Calculated properties

- cubic F6HgMnRb2 in Fm-3m, cubic: PBEsol+U (remark: doubtful) volume 17 Å³/atom
- CaH2 in Fm-3m, (110) surface, 5.7 Å film: HSE calculated band gap 2.5 eV
- orthorhombic Ge2Si in Cmcm, orthorhombic, (001) surface plane, slab thickness 13.1 Å, H-passivated: HSE06@PBE calculated smallest direct gap 0.907 eV
- monoclinic ordered GeS0.25Se0.75 in Pm, monoclinic, Al_Ge center (site 4 of 4), 6.25% Al doping: LDA calculated gap between filled and empty levels 0.000 eV
- rhombohedral O3Rh2 in R-3c, rhombohedral, neutral V_O center, supercell size: 40 atoms: r²SCAN mean outward shift of the defect site's first shell of neighbours -0.078 Å, largest shift of a host atom 0.109 Å
- δ-GaSe in P63mc: PBE+D3(BJ) lattice constant a 3.779 Å, lattice constant c 31.86 Å [measured: a = 3.755, c = 31.99 Å (δ, single crystal, X-ray diffraction)]
- tetragonal FeMnNi9Pt in P4mm, tetragonal: GGA-PBE volume 12 Å³/atom
- monoclinic Bi3S2SbSe3Te in Cm, monoclinic: r²SCAN+D3(BJ) mean spacing of the layers 9.724 Å
- cubic AlP, (110) surface plane, thickness t = 3.8 Å: HSE calculated band gap 3.1 eV [measured: bulk AlP (zincblende, F-43m): band gap 2.45 eV (298 K, indirect)]
- cubic AgAlCoPt in F-43m, cubic, (110) surface plane, thickness t = 6.4 Å: r²SCAN spin polarisation near the Fermi level -23.06 %
- trigonal C2Si in P3m1, trigonal, (11-20) surface plane, thickness t = 7.4 Å: SCAN work function 4.9 eV
- beta-H2NiO2, N_O center, 16.7% N doping, +0.75% biaxial strain in the (0001) plane: SCAN net spin moment of the cell 5 μB, largest spin moment on one atom 1.528 μB
- NiAs2, (111) film, about 10 Å thick, with Bi for the outermost As: WC density of states within about 0.2 eV of the Fermi level 0.640 states/eV per atom
- rock-salt AgCl in Fm-3m, (001) surface, 5.5 Å film: PBE0@PBE ionization potential 7.3 eV [measured: AgCl (Fm-3m): ionisation energy 7.55 eV (UPS)]
- orthorhombic Al4As2InP3 in Imm2, orthorhombic, (100) surface plane, thickness t = 6.0 Å: MACE-MPA-0 (machine-learned potential) surface energy 0.7 J/m2
- TaMoS2Se2 in P-6m2, Fe substituting for Mo, under -3% of biaxial strain in the (0001) plane (on the ordered crystal's own axes), 1 in 4: PBE+D3(BJ) lattice constant a 3.186 Å, lattice constant c 12.32 Å, mean distance from the doped site to its 6 nearest neighbours 2.327 Å, change in volume per atom -1.262 %
- trigonal Cd6S3Se2Te in P31m, trigonal, (10-10) surface plane, thickness t = 13.0 Å: r²SCAN (remark: doubtful: it includes the strain energy of another functional's geometry) surface energy 0.3 J/m2
- Ta2O5 in Cmmm, (100) surface, 9.7 Å film: HSE06@PBE ionization potential 7.3 eV
- rhombohedral ReSTe in R3m, rhombohedral: LDA (VWN) calculated band gap 0.0 eV
- trigonal MoSTe in P3m1, trigonal, P_Te center (site 3 of 4), 1 in every 12 substituted: MACE-MPA-0+D3(BJ) (machine-learned potential) substitution energy -0.1 eV
- monoclinic AlGaIn2Se2Te2 in Pm, monoclinic: LDA (remark: doubtful: it includes the strain energy of another functional's geometry) energy of mixing from InGaSeTe and InAlSeTe in the Pm structure 16.71 meV/atom
- B19 IrMo in Pmma, orthorhombic, (001) surface plane, thickness t = 9.6 Å: GGA-PBEsol work function 5.2 eV
- rhombohedral BiLi2NbO6 in R3, rhombohedral, Sn_Bi center, 1 in every 4 substituted: GGA-PBEsol lattice constant a 5.318 Å, lattice constant c 14.29 Å, mean distance from the doped site to its 6 nearest neighbours 2.090 Å, change in volume per atom -1.031 %
- cubic O4SiTi in F-43m, cubic: GGA-PBE calculated widest gap near the Fermi level 3.999 eV, calculated gap between filled and empty levels 3.999 eV
- trigonal MoS2Te2W in P3m1, trigonal, As_S center (next to 3 Mo), 1 in every 8 substituted: rev-vdW-DF2 lattice constant a 3.365 Å, lattice constant c 13.19 Å, mean distance from the doped site to its 3 nearest neighbours 2.541 Å, change in volume per atom 0.226 %
- trigonal HfN4Nb2Ta in P3m1, trigonal: PET-MAD-S 1.6 (machine-learned potential) volume 11 Å³/atom
- orthorhombic InN3ScY in Imm2, orthorhombic: GGA-PBE calculated smallest direct gap 1.529 eV
- trigonal Ba2H6LiNaPd2 in P-3m1, trigonal: GGA-PBEsol formation energy -0.6 eV/atom
- orthorhombic HfO5W in Pmc21, orthorhombic, neutral Xe_i center, 28-site supercell, all Δμ = 0 relative to the elemental phases: LDA (remark: doubtful: it includes the strain energy of another functional's geometry) formation energy 0.3 eV
- orthorhombic GeNiPdSi in Pmc21, orthorhombic: PET-OMat-S (machine-learned potential) shear modulus (Hill average) 54.47 GPa, Young's modulus (Hill average) 144.6 GPa, Poisson's ratio (Hill average) 0.328, longitudinal speed of sound in a polycrystal 5.251 km/s, transverse speed of sound in a polycrystal 2.659 km/s, elastic Debye temperature 365.4 K
- monoclinic As2Br2SSe in P21/m, monoclinic: PBE+D3(BJ) electron effective mass 0.33 m_e
- cubic CdTe in F-43m, cubic, (110) surface plane, thickness t = 11.6 Å: GGA-PBEsol surface energy 0.3 J/m2